Be2STe (space group #10) / LDA (VWN) (remark: doubtful: it includes the strain energy of another functional's geometry) / mixing energy relative to BeTe and BeS in the R-3m structure 36.07 meV per atom